First-principles data

monoclinic HfO2 in P21/c, Ag on Hf's site, charge 0, spin 1/2, about C1 symmetry, nucleus: Hf with 7 O at 2.07 to 2.16 Å, 2.07 Å from the atom with the most spin by HSE06 (remark: the isotropic part lacks core polarization) => ¹⁷⁷Hf principal hyperfine coupling constant (smallest in magnitude) -22.5 MHz, intermediate-magnitude principal value of the ¹⁷⁷Hf hyperfine tensor -24.2 MHz, ¹⁷⁷Hf HFC principal value Aii (greatest in magnitude) -24.7 MHz